DFT results

formula, space group, theory, result
YScOsO6, P-31c, r²SCAN, Os-projected spin moment magnitude from a calculation with spin-orbit coupling 0.88 Bohr magnetons; total spin magnetic moment with spin-orbit coupling 1.90 μB per formula unit
ZnNiSnO₉P₂, Pnma, r2SCAN+U, Ni-projected spin moment magnitude from a calculation with spin-orbit coupling 1.73 Bohr magnetons; total spin magnetic moment with spin-orbit coupling 2.00 μB per formula unit